DFT results

With r2SCAN+rVV10, we obtain for a substrate-free Hf0.5Zr0.5O2 film 6 cation layers thick, cut parallel to the (010) plane of the monoclinic P21/c crystal (Hf and Zr in alternate planes, with 1 H2O taken up on each face per 27 Å² cell) (remark: not checked against measurements; sensitive to the arrangement of H; the k-mesh can miss a band edge) an electron affinity (EA) from the bulk conduction band minimum, higher-vacuum-level face of 2.83 eV and an electron affinity measured from the bulk EC to the lower of the two surface vacuum levels of 2.60 eV.

Calculations on the aqueous oxidation of the Si-Si bond of Si(SiH3)(OH)2-SiH3 (a cluster model of silicon) by H2O2 with HF (3 further explicit waters, etchant at 1 mol/L, its parts already together, multistep oxidation) with LC-ωPBE-D3(BJ)/SMD//B3LYP-D4 (remark: this method missed its lab check; the change with temperature is unreliable) yield a per-bond log10 TST rate (rate in s⁻¹) for 1 M preassociated etchant at T = 80 °C of -4.6.

Calculations on an O atom (bonded to 4 In; 2.79 Å from the defect) at interstitial H (charge -1; as H on metal; nearest metals In at 1.9 Å, In at 2.0 Å, Ga at 2.8 Å, Ga at 3.2 Å and In at 3.4 Å) in a-In-Ga-O (cation ratio In:Ga = 3:1) with LAK on r2SCAN geometries (remark: such values missed their lab check; a learned potential made the glass; usually not the lowest form at this charge) yield a ¹⁷O QCC (C_Q) of -1.82 MHz.

With DFT-r2SCAN, we obtain for Zn at the Cu(111)/TiN(111) coincidence interface with Ti-terminated TiN (one solute atom per 0.66 nm², matched at 4:3 surface cells, rotated by 30°, TiN strained by -2.4% and -2.4%) (remark: this method missed its lab check; an idealized interface, with no sites tried inside the TiN; the conductor would break within itself first) a change in Griffith work of interfacial separation per solute atom (Rice-Wang, negative if embrittling), solute on the copper fracture surface of -0.17 eV and an areal change in interface separation energy caused by the solute, solute left on the Cu surface of -0.04 J/m².